crystal & symmetry & functional & magnetic moment [μB/atom] \\
\hline
LaMg6Zn2 & P4/mmm & r2SCAN & 0.00 \\